With r2SCAN, we obtain for CaNiIrSi2 (I-4m2) a V/N of 15.9 Å³/atom. With r2SCAN, we obtain for ScVPt2Sn2 (Pmn2_1, No. 31) a V/N of 20.3 Å³/atom. Calculations on Ba3Pt2Ag4 (C2/m, No. 12) with r2SCAN yield a V/N of 27.9 Å³/atom. Calculations on ZrPd5Au6 (Cmmm, No. 65) with r2SCAN yield a V/N of 16.6 Å³/atom. With r2SCAN, we obtain for YAsSe (P4/nmm, No. 129) a V/N of 22.3 Å³/atom. With r2SCAN+U, we obtain for RbMnVO4 (P6_3, No. 173) a V/N of 17.7 Å³/atom. With r2SCAN+U, we obtain for Ac2CoPuO8 (P-1, No. 2) a V/N of 15.2 Å³/atom. With r2SCAN, we obtain for Pu2P3N7 (P2_12_12, No. 18) a V/N of 12.0 Å³/atom. With r2SCAN, we obtain for Sr2MgCu3Sb4 (P-4m2, No. 115) a V/N of 23.8 Å³/atom. With r2SCAN, we obtain for Li2Ca5F12 (C2/m, No. 12) a V/N of 13.1 Å³/atom. Calculations on PbIn2NpBr8 (P2/m, No. 10) with r2SCAN+U yield a V/N of 39.0 Å³/atom. Calculations on Ag4SeF2 (Fdd2, No. 43) with r2SCAN yield a V/N of 17.9 Å³/atom. With r2SCAN, we obtain for LaRhAl5 (P4/mmm, No. 123) a V/N of 19.3 Å³/atom. Calculations on Na2TiS3 (C2/m) with r2SCAN yield a V/N of 19.5 Å³/atom. With r2SCAN+rVV10, we obtain for RbNa2PS4 (P-42_1c, No. 114) a V/N of 23.5 Å³/atom. With r2SCAN+rVV10, we obtain for Ag2HfI8 (C2/m, No. 12) a V/N of 40.3 Å³/atom. With r2SCAN, we obtain for K3PuSi2O7 (Cmcm, No. 63) a V/N of 16.2 Å³/atom. Calculations on Tl4Mg3Cl10 (I4/mmm, No. 139) with r2SCAN+rVV10 yield a V/N of 25.4 Å³/atom. Calculations on TiNb6Mn2 (C2/m) with r2SCAN yield a V/N of 16.9 Å³/atom. With r2SCAN, we obtain for WMnRh2 (P4/mmm) a V/N of 14.1 Å³/atom. With r2SCAN+rVV10, we obtain for CsPdI2Br6 (C2, No. 5) a V/N of 41.0 Å³/atom. Calculations on Ca2RuAgN (P4/mmm) with r2SCAN yield a V/N of 19.2 Å³/atom. With r2SCAN, we obtain for MgFeB14 (Imma, No. 74) a V/N of 7.7 Å³/atom. With r2SCAN, we obtain for Zr3Mn2Ga (P4/mmm, No. 123) a V/N of 18.9 Å³/atom.